Simulation summary

Compound; System; Method; Remark; Result
bare Cu(111); "bis(ethylcyclopentadienyl)ruthenium adsorbed on a full inhibitor layer of aniline (bound by aniline → C6H6N* + ½ H2; 5.4 per nm²), 1.48 nm² cell, gas at 10 Pa"; transition-state theory on optB88-vdW//r2SCAN+rVV10; "not checked against measurements; with estimated vibrations"; log10 of the equilibrium fractional coverage of the molecular (non-dissociated) precursor state at 250 °C, ignoring its reactions -9.2
amorphous Si₃N₄ with 4.3×10¹⁴ cm⁻² NH₂ and 4.3×10¹⁴ cm⁻² NH; 1,3-diisopropylimidazol-2-ylidene adsorbed, supercell area 2.33 nm², p_gas = 10 Pa; transition-state theory on r2SCAN+rVV10; "not checked against measurements; one patch of a glass that a learned potential made; the slab has a lower form"; log10 of the equilibrium fractional coverage of the molecular (non-dissociated) precursor state at 250 °C, ignoring its reactions -3.9
bare Ru(0001); "TiCl4 adsorbed on a full inhibitor layer of bis(dimethylamino)dimethylsilane (bound by SiMe2(NMe2)2 → SiC6H17N2* + ½ H2; 1.9 per nm²), 1.57 nm² cell, gas at 10 Pa"; transition-state theory on r2SCAN+rVV10; "not checked against measurements; it binds more strongly between the inhibitors; the adsorbed precursor is ionized, so this holds only at about one per cell; with estimated vibrations"; log10 of the equilibrium fractional coverage of the molecular (non-dissociated) precursor state at 250 °C, ignoring its reactions -3.4
a-HfO₂ with an OH site density of 6.7 sites/nm²; "dichlorobis(cyclopentadienyl)hafnium adsorbed on a full inhibitor layer of acetic acid (bound by AcOH + OH* → C2H3O2* + H2O; 6.7 per nm²), less one molecule per cell,, supercell area 1.19 nm², p_gas = 10 Pa"; transition-state theory on rev-vdW-DF2//r2SCAN+rVV10; "not checked against measurements; a better pose may have been missed; one patch of a glass that a learned potential made; with estimated vibrations"; log10 of the equilibrium fractional coverage of the molecular (non-dissociated) precursor state at 250 °C, ignoring its reactions -8.1
bare (100) face of TiN; 1-hexyne adsorbed, supercell area 1.16 nm², p_gas = 10 Pa; transition-state theory on optB88-vdW//r2SCAN+rVV10; not checked against measurements; log10 of the equilibrium fractional coverage of the molecular (non-dissociated) precursor state at 250 °C, ignoring its reactions -5.2
a-InGaZnO₄ with an OH site density of 6.9 sites/nm²; "MoO2Cl2 adsorbed on a full inhibitor layer of butanethiol (bound by BuSH + OH* → C4H9S* + H2O; 5.2 per nm²), supercell area 1.16 nm², p_gas = 10 Pa"; transition-state theory on r2SCAN+rVV10; "not checked against measurements; one patch of a glass that a learned potential made; the slab has a lower form; with estimated vibrations"; log10 of the equilibrium fractional coverage of the molecular (non-dissociated) precursor state at 400 °C, ignoring its reactions -10.0
a-SiO₂ with an OH site density of 4.1 sites/nm²; "MoF6 adsorbed on a full inhibitor layer of acetylacetone (enol) (bound by Hacac → C5H7O2* + H*; 0.7 per nm²), supercell area 1.45 nm², p_gas = 10 Pa"; transition-state theory on rev-vdW-DF2//r2SCAN+rVV10; "not checked against measurements; one patch of a glass that a learned potential made; the slab has a lower form; with estimated vibrations"; log10 of the equilibrium fractional coverage of the molecular (non-dissociated) precursor state at 400 °C, ignoring its reactions -7.8
a-TiO₂ with an OH site density of 4.1 sites/nm²; bis(cyclopentadienyl)dimethylhafnium adsorbed, supercell area 1.46 nm², p_gas = 10 Pa; transition-state theory on rev-vdW-DF2//r2SCAN+rVV10; "not checked against measurements; one patch of a glass that a learned potential made"; log10 of the equilibrium fractional coverage of the molecular (non-dissociated) precursor state at 250 °C, ignoring its reactions -6.4
W (110), bare; "Mo(C6H6)2 adsorbed on a full inhibitor layer of acetylacetone (enol) (bound by Hacac → C5H7O2* + ½ H2; 2.7 per nm²), supercell area 1.48 nm², p_gas = 10 Pa"; transition-state theory on optB88-vdW//r2SCAN+rVV10; "not checked against measurements; a structure isn't fully relaxed; with estimated vibrations"; log10 of the equilibrium fractional coverage of the molecular (non-dissociated) precursor state at 250 °C, ignoring its reactions -6.0
OH-covered Cu₂O(100) (5.6 bridging OH per nm²), a model for native Cu oxide; RuO4 adsorbed, supercell area 1.43 nm², p_gas = 10 Pa; transition-state theory on optB88-vdW//r2SCAN+rVV10; "not checked against measurements; an electron probably moves on adsorption; its electronic state is in doubt"; log10 of the equilibrium fractional coverage of the molecular (non-dissociated) precursor state at 250 °C, ignoring its reactions 0.0
Co (0001), bare; "HfCl4 adsorbed on a full inhibitor layer of ethanol (bound by EtOH → C2H5O* + ½ H2; 5.4 per nm²), less one molecule per cell,, supercell area 1.47 nm², p_gas = 10 Pa"; transition-state theory on rev-vdW-DF2//r2SCAN+rVV10; "not checked against measurements; it binds more strongly between the inhibitors; rates may be too high at low temperature; the reference layer relaxed to a lower form; with estimated vibrations"; log10 of the equilibrium fractional coverage of the molecular (non-dissociated) precursor state at 250 °C, ignoring its reactions -10.6
amorphous WO3 with 4.1 OH per nm² (a model of tungsten's native oxide); bis(cyclopentadienyl)dimethylhafnium adsorbed, 1.46 nm² cell, gas at 10 Pa; transition-state theory on HSE06-D3(BJ)//r2SCAN+rVV10; "not checked against measurements; one patch of a glass that a learned potential made"; log10 of the equilibrium fractional coverage of the molecular (non-dissociated) precursor state at 250 °C, ignoring its reactions -6.5